Simulation summary

According to SOGGA11, Mn substituting for Ni in MgNiO2 (Pmmm, No. 47) (1/8 substitution) (remark: doubtful: it includes the strain energy of another functional's geometry) has a substitution energy of -1.43 eV. At the hybrid DFT (HSE06) level, Li substituting for Ni in MoNiAl10 (R-3) (1 in 4) shows a substitution energy of 0.35 eV.